First-principles data

elementary step Al(CH3)I* → Al(CH3)* + I* on the Al/Cu-terminated θ-CuAl2(101) surface by rev-vdW-DF2 => Al-I bond length in the transition state (breaking bond) 3.31 Å, modulus of the imaginary harmonic frequency of the transition structure on a rigid slab 41 1/cm, net atomic Bader charges summed over the adsorbate in the transition state 0.05 e, ΔZPE‡ (forward) -0.01 eV
the reaction AlClI* → AlCl* + I* on Al-terminated D023-ZrAl3(110) by rev-vdW-DF2 => Al-I bond length in the transition state (breaking bond) 3.03 Å, modulus of the imaginary harmonic frequency of the transition structure on a rigid slab 30 1/cm, net atomic Bader charges summed over the adsorbate in the transition state -0.76 e, ΔZPE‡ (forward) -0.01 eV